Calculated properties

[r2SCAN meta-GGA] Cu₂ZnSnSeS₃ (#1): largest squared electromechanical coupling factor for thickness-shear vibration = 0.5 %, largest thin-film piezoelectric coefficient e_31,f = 0.18 C/m², largest energy harvesting figure of merit e_31,f²/ε = 0.3 GPa